Simulation summary

gaseous PdCp(allyl), name: (allyl)(cyclopentadienyl)palladium by G0W0@ωB97X-D3(BJ)//ωB97X-D3(BJ) (remark: not checked against measurements) -> ionisation energy of occupied level 7, counted from the highest, degenerate levels grouped 10.9 eV, ionisation energy of occupied level 8, counted from the highest, degenerate levels grouped 11.3 eV, ionisation energy of occupied level 9, counted from the highest, degenerate levels grouped 12.7 eV, ionisation energy of occupied level 10, counted from the highest, degenerate levels grouped 13.1 eV, ionisation energy of occupied level 11, counted from the highest, degenerate levels grouped 13.4 eV, ionisation energy of occupied level 12, counted from the highest, degenerate levels grouped 13.6 eV
Ga vacancy near the interface of an Al2SiO5 layer on a GaN(0001) substrate, d = 0.8 Å from interface 1 into GaN, (0001) Ga-face of GaN abutting Al2SiO5, NN: 3 N + 1 O by DFT-HSE06 (remark: one site in one model; a metastable level; a broken-symmetry spin state; this method missed its lab check) -> vertical charge transition level above the GaN VBM (charge 0 → -1) 1.93 eV, reorganisation energy released in charge state -1 after vertical charge transition from 0 0.63 eV, vertical charge transition level above the GaN VBM (charge -1 → 0) 0.59 eV, reorganisation energy released in charge state 0 after vertical charge transition from -1 0.72 eV, ΔQ (0/-1) 2.1 amu^½ Å
bare (110)-oriented molybdenum surface, N atom (bonded to 2 C and Si, and to Mo of the surface; one of 2 alike) of intact adsorbed SiH2(NEt2)2, surface coverage 0.65 nm⁻² by PBEsol ΔSCF on r²SCAN+rVV10 geometries (remark: not checked against measurements; at best metastable, as a reacted form is lower) -> core-level N 1s binding-energy shift (relative to N bonded to 2 C and Si in gaseous SiH2(NEt2)2, after adding the adsorbate-free surface's work function) -0.04 eV
amorphous HfO2 surface with F at an areal density of 6.7 atoms/nm², C atom (bonded to 2 H, C and Zn, and to Hf of the surface) of intact adsorbed ZnEt2, surface coverage 0.84 nm⁻² by r²SCAN ΔSCF on r²SCAN+rVV10 geometries (remark: not checked against measurements; one small patch, and a learned potential made the glass; the surface is metastable, as it has a lower form; a bond of the surface opens) -> C 1s BE shift from C bonded to 2 H, C and Zn in gaseous ZnEt2 0.03 eV, initial-state contribution to the C 1s core-level shift relative to C bonded to 2 H, C and Zn in gas-phase ZnEt2 1.27 eV, final-state (screening) part of the C 1s shift (relative to C bonded to 2 H, C and Zn in gaseous ZnEt2) -1.24 eV
a free-standing (010) film of 6 cation layers cut from polar orthorhombic (Pca21) HfO2, polar axis c, 2×1 cell, bare, doped with 1 Si for Hf per 53 Å² cell, dopants in the outermost cation layer at the face with the higher vacuum level before doping by LDA on r²SCAN+rVV10 geometries (remark: the same calculation in r2SCAN+rVV10 missed its lab check) -> E_seg (vs. middle of the slab, negative = favorable) -1.284 eV per Si
tetragonal TiAlN2 in I41/amd, He bound to the N vacancy, He, neighbours: 2×Ti, 1×Al, 3×N by DFT-r2SCAN (remark: not checked against measurements) -> interstitial He–vacancy binding energy without zero-point correction (positive = attractive) 1.43 eV, ZPE-corrected binding energy of interstitial helium to the vacancy (positive for attraction) 1.48 eV
bare Cu(111), N atom (bonded to 2 C and As; one of 2 alike) of intact adsorbed As(NMe2)3, coverage 1.14 per nm² by r²SCAN ΔSCF on r²SCAN+rVV10 geometries (remark: not checked against measurements; the hole is probably overscreened in this small cell) -> core-level N 1s binding-energy shift (relative to N bonded to 2 C and As in gaseous As(NMe2)3, after adding the adsorbate-free surface's work function) 0.13 eV, final-state (screening) part of the N 1s shift (relative to N bonded to 2 C and As in gaseous As(NMe2)3, after adding the adsorbate-free surface's work function) -1.88 eV
bare (111)-oriented platinum surface, ordered monolayer of the carboxylic acid C9H18O2 (R-COOH → RCOO* + ½ H2, R = octyl), Γ = 4.28 molecules nm⁻², 2/cell by r²SCAN+rVV10 on rev-vdW-DF2 geometries (remark: this kind of calculation missed its lab check; such changes were mostly too negative) -> ΔΦ -2.07 eV
amorphous oxide with a metal composition of In:Ga:Zn = 4:2:3, O atom (bonded to 4 In; 3.97 Å from the defect) at an O vacancy with one H 3.4 Å away (charge -1; as H on metal; the missing O was bonded to 1 In, 1 Ga and 2 Zn; the metals nearest to the vacant site are In at 1.4 Å, In at 2.1 Å, In at 2.1 Å, Zn at 3.0 Å and Ga at 3.4 Å) by LAK on r²SCAN geometries (remark: such values missed their lab check; a learned potential made the glass; metals trap two of the electrons, and in HSE06 such forms are almost never as stable as charge +1) -> ¹⁷O C_Q 2.27 MHz
polar o-ZrO2 with 6.25% of the cations replaced by Ga and 1.56% of the O sites left vacant as compensation, (111) epitaxial film, biaxial strain of -1%, alloy modelled by one Zr30Ga2O63 SQS, spatially uniform switching where the spacer layers turn polar and the polar layers turn into spacers by r²SCAN+rVV10 (remark: the polar phase is strongly distorted) -> VTS per cation 33.79 Å³, calculated energy band gap (at the transition state) 4.04 eV
zircon (ZrSiO4), Al_Si-F_O, charge -1, spin 1/2, about Cs symmetry, nucleus: Si with 4 O at 1.61 to 1.63 Å, 3.67 Å from the atom with the most spin, mean of 2 alike by DD-PBE0 on HSE06 geometries (remark: the isotropic part lacks core polarization) -> isotropic part of the ²⁹Si hyperfine tensor -0.11 MHz, anisotropic ²⁹Si hyperfine constant b (A∥ = a + 2b) -0.58 MHz
the gas-phase ion-pair formation e⁻ + HfH(NMe2) → HfH⁻ + NMe2⁺ (rearranged) + e⁻ by ωB97M-V//ωB97X-D3(BJ) (remark: not checked against measurements; the spin-orbit correction may lower a closed shell slightly too much) -> thermochemical threshold at 0 K 9.55 eV
an O vacancy near the interface of amorphous La2O3 on amorphous SiO2, 6.1 Å into the amorphous La2O3 from interface 1, at a site bonded to 4 La, Fermi level at the VBM of amorphous La2O3, against O2 molecules by DFT-HSE06 (remark: one site in one model; includes a wider rearrangement of the stack; not converged with the cell's size; not checked against measurements) -> E^f (q = +1) 2.12 eV
α-quartz SiO2 in P3221, Al on Si's site next to Hf on Si's site, charge 0, spin 1/2, about C1 symmetry, nucleus: O with 1 Al at 1.79 Å and 1 Hf at 2.01 Å, with the most spin by PBEsol on HSE06 geometries (remark: HSE06, which gave the structure, may spread the hole too far) -> isotropic hyperfine interaction with the oxygen-17 nucleus -23.5 MHz, anisotropic ¹⁷O hyperfine coupling constant b (A∥ = a + 2b) -74.5 MHz, ¹⁷O quadrupolar coupling constant CQ -8.44 MHz, Voronoi atomic spin population ρ 0.509 electrons
the aqueous cleavage of the Si-N bond of SiF3-N(SiH3)2 (a cluster model of silicon nitride) by H3PO4, 2 further explicit waters, etchant at 1 mol/L, associative path by ωB97M-V/SMD//B3LYP-D4 (remark: this method missed its lab check) -> IM3 adduct electronic energy (vs. free reactants) -52.4 kJ mol⁻¹, electronic energy of the fourth transition state relative to the separated reactants (Si-O forms) -34.8 kJ/mol, electronic energy change from the separate reactants to the fourth intermediate (adduct) -64.5 kJ mol⁻¹, hydrogen-transfer TS5 electronic energy relative to separated reactants -64.0 kJ mol⁻¹, electronic energy of INT5 (adduct) relative to the isolated reactants -84.6 kJ mol⁻¹, electronic energy of the sixth transition state relative to the separated reactants (Si-N breaks and H transfer) -49.3 kJ/mol
Si vacancy with added 4 H near the interface of Si3N4 on Si(001), z = 1.2 Å into Si, with z = 0 at interface 1 by DFT-r2SCAN (remark: one site in one model; includes a wider rearrangement of the stack; its rebonding leaves an atom further out short of a bond; not checked against measurements) -> binding energy (positive if bound) relative to 4 separate atoms of interstitial H 8.5 Å into the Si (Fermi level at the VBM of Si) 5.84 eV
wurtzite ZnO in P63mc, V on Zn's site, charge +1, 2 unpaired electrons, no free-carrier scattering, averaged over directions by r²SCAN + T-matrix and Boltzmann transport (remark: this method missed its lab check on dopants that give free carriers; the defect's scattering is probably a little low; leaves out scattering by the defect's spin or reorientation) -> κph (T = 300 K, n_def = 1 × 10¹⁷ cm⁻³) 48.1 W/mK, κph (T = 300 K, n_def = 1 × 10¹⁸ cm⁻³) 48.0 W/mK, phonon thermal conductivity at 300 K and a defect density of 1 × 10¹⁹ cm⁻³ 47.6 W/mK, lattice thermal conductivity (LTC) with 1 × 10^20 defects/cm^3 at T = 300 K 43.7 W/mK, lattice thermal conductivity at 300 K for a defect concentration of 1 × 10²¹ cm⁻³ 28.4 W/mK
protonolysis reaction NbF5(g) + PH3(g) → Nb(PH2)F4(g) + HF(g) by transition-state theory with Eckart tunneling on ωB97M-V//ωB97X-D3(BJ) (remark: this method missed its lab check on rates) -> common logarithm of the high-pressure limiting rate coefficient in cm³ molecule⁻¹ s⁻¹ at 100 °C -30.7, common logarithm of the high-pressure limiting rate coefficient in cm³ molecule⁻¹ s⁻¹ at 200 °C -27.0, common logarithm of the high-pressure limiting rate coefficient in cm³ molecule⁻¹ s⁻¹ at 300 °C -24.5, common logarithm of the high-pressure limiting rate coefficient in cm³ molecule⁻¹ s⁻¹ at 400 °C -22.7
polar Pca2₁ phase of ZrO2 with 12.5 cat.% Sc and 6.25 cat.% W, relaxed lattice parameters and positions (zero stress), one Zr26Sc4W2O64 SQS, no configurational averaging by r²SCAN+rVV10 -> ECN of Sc 6.5, average bond length lav of Sc 2.154 angstrom, ECN of Zr 6.6, average bond length lav of Zr 2.139 angstrom, ECN of W 5.7, average bond length lav of W 1.938 angstrom
bare CoSi2(111), ending in a Si-Co-Si trilayer, ordered monolayer of the phosphonic acid C18H39O3P (R-PO(OH)2 → RPO3H* + ½ H2, R = octadecyl), Γ = 3.28 molecules nm⁻², 2/cell by BEEF-vdW on rev-vdW-DF2 geometries (remark: this kind of calculation missed its lab check; such changes were mostly too negative) -> ΔΦ -1.18 eV
rhombohedral ZnInGaO4 in R3m, Gd_In center, ordered structure, neutral defects, concentration 1 × 10²⁰ cm⁻³, directionally averaged by PBEsol (partly with r²SCAN force constants) + T-matrix and Boltzmann transport (remark: the same calculation in r2SCAN missed its lab check; the real, disordered material conducts heat much less well) -> thermal conductivity (lattice part, 200 K) 34.6 W/mK, thermal conductivity (lattice part, 400 K) 14.8 W/mK, thermal conductivity (lattice part, 600 K) 9.52 W/mK
amorphous oxide with a metal composition of In:Ga:Zn = 10:1:1, Zn atom (bonded to 4 O; 2.81 Å from the defect) at interstitial H (charge +1; as a hydroxyl; nearest metals In at 2.8 Å, Zn at 2.8 Å, In at 2.9 Å, Ga at 3.4 Å and In at 3.7 Å) by DFT-r2SCAN (remark: not checked against measurements; a learned potential made the glass; includes a lasting rearrangement of the glass; without the cell's charged background, about 0.2 eV higher per unit of positive charge; with the core hole its sign may differ) -> initial-state ΔBE(Zn 1s) vs. the Zn mean in the defect-free film 0.26 eV, initial-state Zn 1s core-level binding energy shift relative to the same atom in the defect-free structure -0.08 eV
zinc-blende InP in F-43m, Mg on In's site next to P on In's site, charge 0, C1 symmetry, local vibrational mode: the 2nd highest of 12 found about its light atoms by DFT-r2SCAN (remark: further local modes may be missing) -> harmonic vibrational wavenumber 372 1/cm, harmonic vibrational frequency (64-site supercell, single k-point) 377 1/cm, harmonic vibrational wavenumber after ²⁴Mg → ²⁶Mg substitution of the defect Mg atom 366 1/cm
O vacancy holding one H in amorphous Ga-Zn oxide (Ga:Zn = 2:1), charge: 0, H–Ga bond: 1.67 Å, H–Zn bond: 1.86 Å, nearest O to H: 2.43 Å by DFT-r2SCAN (remark: a learned potential made the glass) -> net atomic charge of H from Bader analysis -0.45 e